SiO2 on (110)-oriented Si, Si atom (bonded to 3 O at 1.63 to 1.64 Å and 1 Si at 2.38 Å; 1.4 Å from the defect's centre; 5.4 Å into the amorphous SiO2 from the interface) at an O vacancy (charge 0; 4.7 Å into the amorphous SiO2 from the interface) in a stack / PBEsol ΔSCF on HSE06 geometries (remark: atoms' shifts narrowly missed their lab check; one small model of the interface; the frozen core made Si's shifts 12% too large in test molecules; includes this model's interface dipole) / Si 2p BE shift (zero at the mean line inside defect-free Si): 2.93 eV / silicon 2p chemical shift excluding final-state screening, referred to the average photoemission line inside the Si without the defect: 1.02 eV / final-state relaxation part of the Si 2p chemical shift vs. the average line inside defect-free silicon: 1.91 eV